Simulation summary

When MoRhP in P$\bar{6}$2m, hexagonal is calculated with DFT-r2SCAN, the worst-axis ρ$_{0λ}$ is 33.3 ×10⁻¹⁶ Ω m².

When Ba$_3$Ag$_4$Al$_2$ in C2/m, monoclinic is calculated with DFT-r2SCAN, the worst-axis ρ$_{0λ}$ is 48.3 ×10⁻¹⁶ Ω m².

When La$_3$AlC$_3$ in Pmma, orthorhombic is calculated with r²SCAN+rVV10, the worst-axis ρ$_{0λ}$ is 58.0 ×10⁻¹⁶ Ω m².

We ran DFT-r2SCAN on Y$_3$Pd$_{13}$B$_2$ in P6/mmm, hexagonal and found that its worst-axis ρ$_{0λ}$ is 19.4 ×10⁻¹⁶ Ω m².

When Mg$_7$Ga$_2$ in P$\bar{3}$1m, trigonal is calculated with DFT-r2SCAN, the worst-axis ρ$_{0λ}$ is 14.2 ×10⁻¹⁶ Ω m².

When Ba$_2$Ca$_3$Ag$_2$ in C2/m, monoclinic is calculated with DFT-r2SCAN, the worst-axis ρ$_{0λ}$ is 35.6 ×10⁻¹⁶ Ω m² and the degree of spin polarization of the current is -15 %.

We ran DFT-r2SCAN on Ta$_2$VRu$_5$ in Pbam, orthorhombic and found that its worst-axis ρ$_{0λ}$ is 29.6 ×10⁻¹⁶ Ω m².

When Sc$_{10}$PdAg$_3$ in P6$_3$/mmc, hexagonal is calculated with DFT-r2SCAN, the worst-axis ρ$_{0λ}$ is 127 ×10⁻¹⁶ Ω m².

We ran DFT-r2SCAN on Y$_2$Ag$_2$Ga$_3$ in Cmcm, orthorhombic and found that its worst-axis ρ$_{0λ}$ is 25.6 ×10⁻¹⁶ Ω m².

We ran DFT-r2SCAN on Rh$_4$Sn$_3$Sb in Pm, monoclinic and found that its worst-axis ρ$_{0λ}$ is 33.5 ×10⁻¹⁶ Ω m².

When YNb$_2$Ge$_2$ in I4/mmm, tetragonal is calculated with DFT-r2SCAN, the worst-axis ρ$_{0λ}$ is 39.8 ×10⁻¹⁶ Ω m².

We ran DFT-r2SCAN on BaCaPtSi$_3$ in Fmmm, orthorhombic and found that its worst-axis ρ$_{0λ}$ is 63.2 ×10⁻¹⁶ Ω m².